Calculated properties

Al2InZn2 [No. 139], (100) surface, film 4.0 angstroms in thickness | GGA-PBEsol | calculated band gap: 0.00 eV
TiBi2SrO6 [No. 146] | r2SCAN meta-GGA | calculated widest gap near the Fermi level: 3.229 eV | calculated gap between filled and empty levels: 3.229 eV
Pt2SSe3 [No. 6], 2D sheet, thickness 1 layer | HSE06+D3 | mean distance to the nearest neighbour: 2.444 Å | height between the outermost atoms: 2.784 Å | lattice constant a: 3.633 Å | lattice constant b: 12.59 Å
ScCu2Al [Fm-3m], (110) surface, 4.3 Å film | r2SCAN meta-GGA | surface energy: 1.50 J/m²
Ni3C [No. 167], nickel-site zinc, substituted fraction x = 1/24 | MACE-MPA-0 (machine-learned potential) | substitution energy: 0.41 eV
ZrNi2In5 [I4/mmm], (100) surface, 6.5 Å film | r2SCAN meta-GGA | surface energy: 1.08 J/m²
BiAu3Mg2 [No. 123], (110) surface, film 7.1 angstroms in thickness | r2SCAN+SOC (remark: doubtful: it includes the strain energy of another functional's geometry) | surface energy: 0.66 J/m²
AgSrBa3 [No. 221] | r2SCAN meta-GGA | lattice constant a: 6.605 Å
Zn2AuPd8 [No. 12] | r2SCAN meta-GGA | lattice constant a: 13.82 Å | lattice constant b: 3.956 Å | lattice constant c: 6.290 Å | density: 11.99 g/cm³ | mean distance to the nearest neighbour: 2.644 Å | β of the conventional cell: 108.3 °
Cd2Zn3S2Se3 [Imm2], neutral Zn interstitial, 30-atom cell, from the pure elements | SevenNet-0 (machine-learned potential) | defect formation energy: 1.41 eV
AlTa3 [No. 63], (001) surface, film 9.3 angstroms in thickness | r2SCAN+SOC | work function: 4.87 eV
CuAg2FeO4 [No. 10], neutral interstitial oxygen, supercell of 32 atoms | r2SCAN meta-GGA (remark: doubtful) | largest shift of a host atom: 0.515 Å
Pd7InSb2As2 [C2/m], neutral Sb interstitial, 48-atom cell | r2SCAN meta-GGA | density of states within about 0.4 eV of the Fermi level: 0.332 states/eV per atom
In3Y4Mg [No. 139] | N12 | density of states within about 0.2 eV of the Fermi level: 0.659 states/eV per atom
Co2Fe7 [No. 164] | DFT-LDA | net moment: 2.28 μB per atom
Li2CaAg2As2 [R-3m], (10-11) surface, 7.5 Å film | r2SCAN meta-GGA | ionization potential: 3.54 eV
La6SiP2S3 [C2/m], neutral La vacancy (next to 2 P, 3 S and 1 Si), 36-atom cell, from the pure elements | SOGGA (remark: doubtful: it includes the strain energy of another functional's geometry) | defect formation energy: 4.63 eV
zircon-type VBiO4, oxygen-site sulfur, substituted fraction x = 1/24 | AM05 | calculated widest gap near the Fermi level: 2.311 eV | calculated gap between filled and empty levels: 2.311 eV
Mg2Tl [P-62m] | r2SCAN meta-GGA | calculated band gap: 0.00 eV
Mo5Ti2Ta2 [No. 42] | GGA-PBEsol | density of states within about 0.4 eV of the Fermi level: 0.953 states/eV per atom | energy of mixing from Ti4Mo5 and Ta4Mo5 in the Fmmm structure: 3.427 meV/atom
FeBa3Sb2O6 [No. 164] | r2SCAN meta-GGA (remark: not the ground state) | volume: 17.1 Å³ per atom
AlRhCl6, rhodium-site cobalt in a sheet, substituted fraction x = 1/4 | GGA-PBEsol | electron affinity: 5.34 eV
LiNaRb2Te2 [No. 115], neutral tellurium monovacancy, supercell of 24 atoms | PBE0-1/3 | calculated gap between filled and empty levels: 2.006 eV
Mo5Ag2 [I4/mmm], In substituting for Ag, 1 in 10 | HSE06 hybrid DFT (remark: doubtful: the cells may differ in a second way, such as a distortion that only some of them made, so their differences needn't come from the stated change) | substitution energy: -1.59 eV